| formula | space group | system | functional | remark | result |
|---|---|---|---|---|---|
| Al₄Nb₂Zr | I4/mmm | - | DFT-r2SCAN | - | bulk modulus B 137 GPa |
| BaCd₃Mg₁₂Te₁₆ | I4̄3m | - | HSEsol | - | calculated VBM–CBM gap 2.82 eV |
| (121) HfReTi surface | Imma | slab: large | RPBE | - | F adsorption energy (RPBE) -2.605 eV |
| OPYZn | R3̄m | - | a fit to the RPA's screening (on r²SCAN's bands) | - | inverse screening length 1.34 Å⁻¹ |
| (100) Al₄HoZr surface | F4̄3m | - | DFT-r2SCAN | - | vacuum work function 3.47 eV |
| (103) LaMn₂Si₂ surface | I4/mmm | non-spin-polarized | DFT-r2SCAN | - | vacuum work function 4.03 eV |
| AlCd₃CuTe₅ | C222₁ | - | r²SCAN+rVV10 | - | crystallographic density Dx 5.64 g/cm3; formation energy with respect to competing phases 14 meV atom⁻¹; cohesion energy 2.89 eV/atom |
| (102) CuErSb₂ surface | P4/nmm | - | RPBE | - | H adsorption energy (RPBE) -0.02 eV |
| Al₃MoTm₂ | R3̄m | - | DFT-r2SCAN | 4f moments left out; the magnetic order is undecided | net magnetization 0.08 Bohr magnetons per atom |
| (110) Pd₃Te₂ surface | Cmcm | - | RPBE | - | H adsorption energy (RPBE) 0.02 eV; DFT-RPBE OOH adsorption energy 4.557 eV; energy of adsorption of H minus that of OOH using the Hammer–Hansen–Nørskov revised PBE (RPBE) functional -4.54 eV |
| Cu₂In₅Ti₄ | P2/m | - | DFT-r2SCAN | - | crystallographic density Dx 7.35 g/cm3; formation energy with respect to competing phases 41 meV atom⁻¹; cohesion energy 3.70 eV/atom; electronic DOS g(EF) 0.41 per eV per atom |
| AgAlHg₂S₄ | I4̄2m | - | r²SCAN+rVV10 | - | minimum CB to CB+1 separation ΔE_min around the CBM 2.70 eV; m*e along the lightest axis 0.15 m_0; heaviest principal electron mass 0.15 m_0; magnitude of the exchange splitting of the conduction band edge 0.00 eV; CB to CB+1 separation ΔE at the CBM k-point 2.78 eV; smallest separation ΔE_min to the next band for near-edge hole states 0.09 eV |
| L10 CrPt | - | - | DFT-r2SCAN | - | ΔHf -0.48 eV/atom |
| Hf3Ni3Sb4 | I-43d | - | HSE06+D3 | - | volume 17.5 Å3/atom |
| CrTiTe4 | C2/m | scheme: MBD-FI, parts: layers | HSE06 without dispersion (on r²SCAN+rVV10's structures) | - | HSE06 interlayer binding energy without van der Waals correction -0.4 meV Å⁻² |
| (001) Bi₂OSc₄ surface | I4/mmm | - | r²SCAN+rVV10 | - | vacuum work function 2.96 eV |
| C₄NbU₃ | P2/c | - | r²SCAN+rVV10 | - | crystallographic density Dx 12.65 g/cm3; formation energy with respect to competing phases 25 meV atom⁻¹; cohesion energy 7.34 eV/atom; electronic DOS g(EF) 0.99 per eV per atom |
| Ca₂HfO₄ | Pbam | - | r²SCAN+rVV10 | - | crystallographic density Dx 5.90 g/cm3; formation energy with respect to competing phases 4 meV atom⁻¹; cohesion energy 6.80 eV/atom |
| FeSiTb | P4/nmm | - | r²SCAN+rVV10 | - | ΔHf -0.57 eV/atom |
| (001) AgAl₅Te₈ surface | P4̄2m | - | r²SCAN+rVV10 | - | VBM depth below vacuum 4.88 eV |
| ScIrCu | Imma | (001) surface | DFT-r2SCAN | - | surface energy per unit area 1.85 J/m2 |
| C₄Nb₃Ta₂ | C2/m | He interstitial defect | DFT-r2SCAN | - | binding energy of an extra helium atom to the host lattice -3.50 eV; lattice volume expansion due to a single helium interstitial 7.9 Å³; change in total magnetization of the cell upon insertion of one He atom 0.00 μB |
| Ag₂HgSeSiTe₃ | Cm | - | r²SCAN+rVV10 | - | crystallographic density Dx 6.40 g/cm3; formation energy with respect to competing phases 44 meV atom⁻¹; cohesion energy 2.89 eV/atom |
| Nb₃Zr | Immm | - | DFT-r2SCAN | - | net magnetization 0.00 Bohr magnetons per atom |